Calculated properties

DFT (r2SCAN) run on WSi2 (I4/mmm), H trapped at a vacancy of W, H next to 1 Si finished: lowest of the three local vibrational mode energies of H (host atoms fixed) = 61 meV, ħω_2 of H in the frozen host (ω_1 ≤ ω_2 ≤ ω_3) = 61 meV, energy of the highest of the three local vibrational modes of H in a frozen host lattice = 238 meV